DFT results

orthorhombic TaNbW2S8 (tantalum niobium tungsten sulfide) in Cmmm, #65, sheared by +3% between the [001] and [100] axes
functional: DFT-PBE
density of electronic states g(E) within roughly 0.4 eV on either side of the Fermi level: 0.435 states/eV per atom

Mg14ZnSn in Amm2
functional: DFT-PBE
density of electronic states g(E) within roughly 0.4 eV on either side of the Fermi level: 0.394 states/eV per atom